Simulation summary

the reaction CH3CHCH2* → CH3CHCH* + H* on Cu(111) by RPBE//rev-vdW-DF2 -> apparent activation energy relative to the gas-phase reactant 1.78 eV
RuO4(ads) → RuO3(ads) + O(ads) on Al-terminated RuAl(100) by rev-vdW-DF2 (remark: this method missed its lab check; the barrier may be too low, as DFT didn't follow the whole path) -> apparent activation energy relative to the gas-phase reactant -7.13 eV
bond-breaking step MoO2Br2* → MoOBr2* + O* on boron-precovered molybdenum (110), 23.2 B nm⁻², 1.12 nm² cell by optB88-vdW//rev-vdW-DF2 (remark: the same calculation in rev-vdW-DF2 missed its lab check on clean surfaces' barriers) -> apparent activation energy relative to the gas-phase reactant -1.75 eV, change in apparent activation energy relative to the clean surface, both measured from the gas phase 3.28 eV
the reaction Hacac* → acac* + H* on Al/Rh-terminated RhAl(110), Hacac: acetylacetone (enol), acac: acetylacetonate by RPBE//rev-vdW-DF2 -> apparent activation energy relative to the gas-phase reactant 0.97 eV
reaction HiPr-amd* → iPr-amd* + H* on Al/Co-terminated CoAl(110), HiPr-amd: N,N'-diisopropylacetamidine, iPr-amd: N,N'-diisopropylacetamidinate by RPBE//rev-vdW-DF2 -> apparent activation energy relative to the gas-phase reactant 1.28 eV
the reaction SiCl3N(C(CH3)(NCH3))(CH3)* → SiCl2N(C(CH3)(NCH3))(CH3)* + Cl* on Si-terminated NiSi2(111) by optB88-vdW//rev-vdW-DF2 (remark: the same calculation in rev-vdW-DF2 missed its lab check; the saddle is mainly another motion than the bond's breaking) -> apparent activation energy relative to the gas-phase reactant -0.45 eV
splitting of surface-bound N2H4 into 2 surface-bound NH2 fragments on ruthenium(0001) with a pre-existing oxygen coverage of 11.8 atoms per nm², 1.02 nm² cell by r²SCAN+rVV10//rev-vdW-DF2 (remark: the same calculation in rev-vdW-DF2 missed its lab check on clean surfaces' barriers; the layer rearranges into a higher form than its reference, and a lower one may exist; any barrier to entering the layer is left out) -> apparent activation energy relative to the gas-phase reactant -0.64 eV
reaction AlH3(N(CH3)3)* → AlH2(N(CH3)3)* + H* on Al-terminated θ-CuAl2(001) precovered with 2.2 dmap per nm², 1.83 nm² cell, dmap: 1-dimethylamino-2-propoxide by RPBE//rev-vdW-DF2 (remark: the saddle has no imaginary mode on a rigid slab; the surface itself rearranges) -> apparent activation energy relative to the gas-phase reactant 1.18 eV